Simulation summary

formula; symmetry; system; theory; remark; result
W3MoS4Te4; P3m1; -3% biaxial strain in the (0001) plane, other dimensions held; r2SCAN+D3(BJ); -; "strain energy 29.14 meV/atom; average in-plane stress (σ_xx + σ_yy)/2 (tensile > 0) -7.743 GPa"
monoclinic SrCaPt₂Ga; #5; -; HISS; -; "DOS within ~0.4 eV of E_F 0.314 states/eV per atom; enthalpy of mixing ΔH_mix from the Immm end members Ca₂Pt₂Ga and Sr₂Pt₂Ga 6.612 meV/atom"
orthorhombic ZrTiGe₂O₈; #71; under 5 GPa pressure; PBEsol; -; average volume per atom 10.3 Å³ per atom
tetragonal HfIr₄Al₃; #123; -; PET-OMat-S (machine-learned potential); -; B_0 219 GPa
CdLaLuSiO6; R3; -; SevenNet-0 (machine-learned potential); -; "second-order elastic constant C44 44.45 GPa; ν_VRH 0.337; longitudinal wave speed c_L in a polycrystal 5.440 km/s; transverse elastic wave velocity in the polycrystal 2.697 km/s; Debye characteristic temperature from elastic data 390.2 K"
tetragonal Sc₂ZrIn; #123; (001) biaxial strain, ε = -2%; PBEsol; -; "DOS within ~0.2 eV of E_F 0.993 states/eV per atom; Fermi-surface average of v_F 2.614 10⁵ m/s; average in-plane stress (σ_xx + σ_yy)/2 (tensile > 0) -1.365 GPa"
BeCdO2; I-42d; -; PBEsol; -; calculated min. direct gap 1.491 eV
trigonal SrFeOsO₆; #149; -; r2SCAN; -; calculated bandgap energy 0.00 eV
tetragonal Fe₂CuAl₃; #123; uniaxial strain ε = -1.5% along [110]; PBEsol+DMFT; -; "largest lasting magnetic moment of any d shell in the paramagnetic regime 0.362 μB; largest instantaneous d-electron local moment 1.643 μB; mass enhancement factor 1.472"
orthorhombic Al₂B₄N₃P₃; #21; uniaxial strain ε = -1.5% along [100]; PBEsol; -; average volume per atom 10.1 Å³ per atom
Sr2CuAg; P4/mmm; -; PBEsol; -; room-temperature resistivity 16.5 μΩ-cm
ZrTa2Hf3; P4/mmm; -; SevenNet-0 (machine-learned potential); -; "second-order elastic constant C44 0.52 GPa; ν_VRH 0.491"
monoclinic magnesium tetraphosphide; #14; -; PBEsol; -; calculated bandgap energy 0.35 eV
tetragonal Pb₃W₂N₆; #139; -; r2SCAN; without LO-TO splitting; maximum zone-center phonon frequency (no LO-TO splitting) 858 cm⁻¹
SrInAlTe4; P4/nbm; -; PBEsol; -; CBM effective mass 0.20 mₑ
trigonal CsIrS₂; #164; -; PBEsol; -; calculated bandgap energy 1.20 eV